ordered Ge0.75Si0.25O2 (space group No. 154) (temperature: 600 K) was studied in r2SCAN, where its upper cut-off frequency enclosing 50% of the integrated spectral thermal conductivity κ(ω) equals 44 cm⁻¹ and its upper cut-off frequency enclosing 90% of the integrated spectral thermal conductivity κ(ω) equals 151 cm⁻¹.
Within r2SCAN, Bi2Sr2O5 (space group No. 62) is found to have a static dielectric constant κ of 9.4.
Within HSE06 + spin-orbit coupling, ordered AuSe0.5S0.5 (space group No. 8) is found to have an intrinsic thermopower at 300 K of -338 μV/K, an intrinsic thermopower at 600 K of -196 μV/K and an intrinsic thermopower at 900 K of -146 μV/K.
Al3OsU2 (space group No. 194) was studied in r2SCAN, where its U root mean square displacement (1D RMSD) at 0 K equals 0.030 Å, its Os root mean square displacement (1D RMSD) at 0 K equals 0.030 Å and its Al root mean square displacement (1D RMSD) at 0 K equals 0.049 Å.
RhCu2Ba2F12 (space group No. 2) was studied in r2SCAN, where its formation enthalpy equals -2.71 eV/atom.
Within r2SCAN, MgAs2 (space group I4122) (at 300 K) is found to have a single-grain lattice thermal conductivity κl (a axis, 100 nm grain) of 3.3 W/(m K), a b-axis lattice thermal conductivity of a single 100 nm grain of 3.3 W/(m K) and a lattice thermal conductivity along the c axis within a single 100 nm grain of 5.8 W/(m K).
ScSrSi4N7 (space group No. 186) was studied in r2SCAN (remark: without LO-TO splitting), where its highest optical phonon frequency at Γ equals 1053 cm⁻¹.
Negative charge carriers (e⁻) in lanthanum sulfide (space group No. 62) was studied in HSE06 + spin-orbit coupling, where its thermopower S with 1e+18 carriers/cm³ at 900 K equals -530 μV/K, its thermopower S with 1e+19 carriers/cm³ at 900 K equals -334 μV/K and its thermopower S with 1e+20 carriers/cm³ at 900 K equals -151 μV/K.
Negative charge carriers (e⁻) in ordered Mg0.5Hg0.5S (space group No. 8) was studied in r2SCAN + spin-orbit coupling, where its highest power factor normalised by the relaxation time at 300 K equals 1.8 ×10¹⁰ W/(m K² s), its highest power factor normalised by the relaxation time at 600 K equals 4.9 ×10¹⁰ W/(m K² s) and its highest power factor normalised by the relaxation time at 900 K equals 8.7 ×10¹⁰ W/(m K² s).
AlZnSbTe (space group No. 160) was studied in r2SCAN+rVV10, where its 298 K rms displacement ⟨u_c²⟩^(1/2) of tellurium atoms equals 0.099 Å and its √⟨u_⊥c²⟩ of Te at 298 K equals 0.105 Å.
Within r2SCAN+U and HSE06, Cr2FeBaO8 (space group No. 12) is found to have a static dielectric constant κ of 11.8.
MnSc2Se2S2 (space group Cm) was studied in r2SCAN, where its vibrational contribution to the free energy at 50 K equals 34 meV/atom, its vibrational contribution to the free energy at 100 K equals 31 meV/atom, its vibrational contribution to the free energy at 200 K equals 14 meV/atom, its vibrational contribution to the free energy at 298 K equals -13 meV/atom, its vibrational contribution to the free energy at 600 K equals -139 meV/atom and its vibrational contribution to the free energy at 1000 K equals -365 meV/atom.
Within r2SCAN, HgB4O7 (space group Pmn21) is found to have an ε_inf of 3.98, an ionic contribution to the dielectric constant of 9.15, an optical refractive index of 1.99, a refractive index anisotropy (Δn) of 0.023, a below-gap reflectance of 0.110 and an optical polarizability of 11.7 Å³ per formula unit.
Within r2SCAN + spin-orbit coupling, negative charge carriers (e⁻) in calcium peroxide (space group No. 15) is found to have a thermopower S with 1e+18 carriers/cm³ at 600 K of -741 μV/K, a thermopower S with 1e+19 carriers/cm³ at 600 K of -543 μV/K, a thermopower S with 1e+20 carriers/cm³ at 600 K of -346 μV/K and a thermopower S with 1e+21 carriers/cm³ at 600 K of -156 μV/K.
Within HSE06, CaFe2O4 (space group Pnma) is found to have an ε_inf of 5.09, an optical refractive index of 2.26, a refractive index anisotropy (Δn) of 0.081, a below-gap reflectance of 0.149 and an optical polarizability of 10.3 Å³ per formula unit.
Within r2SCAN, Cu4La3P4O2 (space group No. 139) is found to have a 298 K rms displacement ⟨u_c²⟩^(1/2) of lanthanum atoms of 0.081 Å, a √⟨u_⊥c²⟩ of La at 298 K of 0.070 Å, a 298 K rms displacement ⟨u_c²⟩^(1/2) of copper atoms of 0.104 Å, a √⟨u_⊥c²⟩ of Cu at 298 K of 0.120 Å, a 298 K rms displacement ⟨u_c²⟩^(1/2) of phosphorus atoms of 0.085 Å and a √⟨u_⊥c²⟩ of P at 298 K of 0.085 Å.
Within r2SCAN, ordered Hf0.875Zr0.125O2 (space group No. 119) (remark: without LO-TO splitting) is found to have a highest optical phonon frequency at Γ of 731 cm⁻¹.
ordered Hf0.25Zr0.75O2 (space group No. 1) (temperature: 300 K) was studied in r2SCAN, where its lattice contribution to the thermal conductivity parallel to a equals 7.8 W/(m K), its lattice thermal conductivity along [010] equals 8.8 W/(m K) and its LTC along the c-axis equals 7.8 W/(m K).
Cu3SbSe4 (space group I-42m) was studied in r2SCAN, where its plasma energy ħω_p along a equals 1.9 eV and its ħω_p,c equals 1.5 eV.
Within r2SCAN+rVV10, AlCuCOCl4 (space group No. 2) is found to have a mean force-constant self-term for Cu of 114 N/m, a mean force-constant self-term for Al of 261 N/m, a mean force-constant self-term for C of 714 N/m, a mean force-constant self-term for O of 636 N/m and a mean force-constant self-term for Cl of 100 N/m.
HgP2 (space group R3m) was studied in r2SCAN and r2SCAN+rVV10, where its ε_inf equals 16.8, its ionic contribution to the dielectric constant equals 0.93, its optical refractive index equals 4.10, its refractive index anisotropy (Δn) equals 1.108, its below-gap reflectance equals 0.369 and its optical polarizability equals 13.7 Å³ per formula unit.
InBi2O4F (space group No. 12) was studied in r2SCAN, where its band center of the strongest IR absorption equals 291 cm⁻¹, its intensity of the strongest IR band equals 1563 km/mol, its ΣI_IR equals 6836 km/mol and its highest infrared-active longitudinal optical mode frequency equals 542 cm⁻¹.
Holes in LaVO4 (space group P4/nbm) was studied in r2SCAN + spin-orbit coupling, where its thermopower S with 1e+18 carriers/cm³ at 300 K equals 768 μV/K, its thermopower S with 1e+19 carriers/cm³ at 300 K equals 570 μV/K, its thermopower S with 1e+20 carriers/cm³ at 300 K equals 373 μV/K and its thermopower S with 1e+21 carriers/cm³ at 300 K equals 185 μV/K.
Within HSE06 + spin-orbit coupling, electrons in AgBO2 (space group C2/c) is found to have a thermopower S with 1e+18 carriers/cm³ at 600 K of -566 μV/K, a thermopower S with 1e+19 carriers/cm³ at 600 K of -369 μV/K, a thermopower S with 1e+20 carriers/cm³ at 600 K of -183 μV/K and a thermopower S with 1e+21 carriers/cm³ at 600 K of -56 μV/K.